Crystal	Space group	Method	Result
tetragonal mercury cadmium zinc telluride (Hg<sub>2</sub>Cd<sub>2</sub>ZnTe<sub>5</sub>)	I-4m2, no. 119	the study of doping limits (r2SCAN+rVV10, against HSE06's band edges)	n-type doping limit below the conduction band minimum -0.10 eV; p-type doping limit above the VBM -0.35 eV; lower of the n-type and p-type doping limits -0.35 eV
cubic lithium copper antimonide (Li<sub>2</sub>CuSb)	F-43m, no. 216	the study of doping limits (r2SCAN+rVV10, against HSE06's band edges)	n-type doping limit below the conduction band minimum 1.53 eV; p-type doping limit above the VBM -2.02 eV
orthorhombic InAsSe<sub>3</sub>	Cmc2<sub>1</sub>, no. 36	the study of doping limits (r2SCAN+rVV10, against HSE06's band edges)	n-type doping limit below the conduction band minimum 0.24 eV; p-type doping limit above the VBM -0.03 eV
AgCdInS3	Cm	the study of doping limits (r2SCAN+rVV10, against HSE06's band edges)	n-type doping limit below the conduction band minimum 0.17 eV; p-type doping limit above the VBM 0.35 eV
orthorhombic copper tantalum sulfide (CuTaS<sub>3</sub>)	Pnma, no. 62	the study of doping limits (r2SCAN, against HSE06's band edges)	n-type doping limit below the conduction band minimum -0.687 eV; p-type doping limit above the VBM -0.24 eV
MgHgSn2As4	I-4	the study of doping limits (r2SCAN+rVV10, against HSE06's band edges)	n-type doping limit below the conduction band minimum -0.63 eV; p-type doping limit above the VBM 0.31 eV
half-Heusler LiMgP	-	the study of doping limits (r2SCAN, against HSE06's band edges)	n-type doping limit below the conduction band minimum -0.18 eV; p-type doping limit above the VBM 0.43 eV
orthorhombic KGe<sub>2</sub>N<sub>3</sub>	Cmc2<sub>1</sub>, no. 36	the study of doping limits (r2SCAN, against HSE06's band edges)	n-type doping limit below the conduction band minimum 0.15 eV; p-type doping limit above the VBM 0.72 eV